According to DD-PBE0 on HSE06 geometries, interstitial H next to interstitial H in wurtzite AlN in P63mc (charge -1, spin 1/2, about C3v symmetry, nucleus: Al with 4 N at 1.88 to 1.89 Å, 3.83 Å from the atom with the most spin, mean of 3 alike) (remark: this charge is never the stable one; the isotropic part lacks core polarization) has an isotropic component of the aluminum-27 hyperfine interaction of 2.88 MHz and a ²⁷Al anisotropic hyperfine constant b (A∥ = a + 2b) of 0.55 MHz. According to r2SCAN on HSE06 geometries, interstitial O next to interstitial O in α-Al2O3 in R-3c (charge +1, spin 1/2, about C1 symmetry, nucleus: Al with 5 O at 1.77 to 2.11 Å, 2.48 Å from the atom with the most spin) (remark: the isotropic part lacks core polarization) has an isotropic component of the aluminum-27 hyperfine interaction of -2.52 MHz and a ²⁷Al anisotropic hyperfine constant b (A∥ = a + 2b) of 0.79 MHz.